DFT results

Co4Ni5PtCu2 (I4/mmm) by EAM (force field) => volume 11.3 Å³/atom
TlAu5 (No. 65) by HISS => volume 18.6 Å³/atom